Simulation summary

Formula, Space group, Functional, Result
Ba2FeTe3, Pnma, r²SCAN+rVV10, mean Bader charge (Ba) 1.40 e; mean Bader charge (Fe) 0.68 e; mean Bader charge (Te) -1.16 e
Cs2UBr5F, Cm, r²SCAN+U, field gradient Vzz (F) 1.52 ×10²¹ V/m²; field gradient's asymmetry (F) 0.01